Simulation summary

Compound	Symmetry	Case	Theory	Remark	Result
trigonal Ca2MgIn6	P-3m1, #164	-	DFT-PBEsol	-	energy of formation -0.31 eV/atom
rhombohedral MgLa2VO6	R-3, #148	neutral vanadium-on-lanthanum antisite defect, calculated in a cell of 30 atoms	HISS	-	calculated gap between filled and empty levels 3.692 eV; net spin moment of the cell 5 μB; largest spin moment on one atom 1.740 μB
hexagonal FeB4	P6_3/mmc, #194	-	DFT-HSE06	-	density of states within about 0.2 eV of the Fermi level 0.104 states/eV per atom; spin polarisation near the Fermi level 6.02 %; largest spin moment on one atom 2.248 μB
ZrSnS3Se	Pmn21	sheet, 5 layers	HSE06+D3	doubtful	ionization energy 6.70 eV
TiGeTe4	Cmc21	sheet, 1 layer	BEEF-vdW	-	electron affinity 4.34 eV
orthorhombic HgZn5S3Se3	Pmm2, #25	neutral Hg(S) defect (site 3 of 3), relative to the pure elements, supercell of 24 atoms	DFT-HSE06	doubtful: it includes the strain energy of another functional's geometry	defect formation energy 3.09 eV
Ba2InO3Cl	P4/nmm	(100) surface, 8.4 Å film	DFT-HSE06	-	surface energy 0.65 J/m2
monoclinic Sr3Cu4Al2	C2/m, #12	(110) surface plane, thickness t = 16.0 Å	HISS	doubtful: it includes the strain energy of another functional's geometry	surface energy 0.94 J/m2
NbVS5	P21/m	sheet, 2 layers	r2SCAN+D3(BJ)	-	density of states within about 0.2 eV of the Fermi level 0.353 states/eV per atom
tetragonal ScTi2PtN	I4/mcm, #140	(100) surface plane, thickness t = 5.7 Å	DFT-r2SCAN	-	work function 2.98 eV
orthorhombic HfTaW2Si2	Fmm2, #42	(110) surface plane, thickness t = 8.7 Å	DFT-r2SCAN	-	calculated band gap 0.00 eV
YRuPdSi2	I-4m2	Zn substituting for Si, 1 in 10	DFT-HSE06	-	density of states within about 0.4 eV of the Fermi level 0.299 states/eV per atom
monoclinic Zr4Ta2NbVGe4	C2/m, #12	-	PET-OMAD-S (machine-learned potential)	-	shear modulus (Hill average) 61.87 GPa; Young's modulus (Hill average) 161.9 GPa; highest zone-centre vibration of the computed cell 278.0 cm⁻¹; energy of mixing from Zr2TaNbGe2 and Zr2TaVGe2 in the Immm structure 10.11 meV/atom; Poisson's ratio (Hill average) 0.309; longitudinal speed of sound in a polycrystal 4.970 km/s
orthorhombic MnAlSi	Pnma, #62	-	SCAN+rVV10	doubtful: it includes the strain energy of another functional's geometry	energy of formation -0.32 eV/atom
orthorhombic TiRu3P2	Pmc2_1, #26	-	DFT-r2SCAN	-	lattice constant a 3.750 Å; lattice constant b 6.813 Å; lattice constant c 6.288 Å
trigonal TaMoSi2C4	P3m1, #156	Ga(Mo) defect, 1/4 substitution	DFT-HSE06	-	substitution energy 0.22 eV